Simulation summary

According to r2SCAN-D4//ωB97X-D3(BJ), H⁻ formation from gaseous NbH4 by electron-induced ion-pair dissociation, leaving NbH3⁺ (remark: not checked against measurements) has a thermochemical threshold energy at 0 K of 10.14 eV.